compound	space group	functional	r2SCAN mean-field band gap underlying one-shot GW [eV]
monoclinic Ca2P2Se6	P2_1/c	derived from DFT (r²SCAN)	2.61
hexagonal Ba4Bi2O9	P6_3/mmc	derived from DFT (r²SCAN)	2.40
chalcopyrite As2BeSn	-	derived from DFT (r²SCAN)	0.99
tetragonal AgAl2CuSe4	I-42m	derived from DFT (r²SCAN)	1.10
tetragonal CdHg2S4Zn	I-42m	derived from DFT (r²SCAN)	0.80
cubic ordered AlSb0.875P0.125	F-43m	derived from DFT (r²SCAN)	1.01
Ca2SnO4	Pbam	derived from DFT (r²SCAN)	3.52
monoclinic AsOsTe	P2_1/c	derived from DFT (r²SCAN)	0.50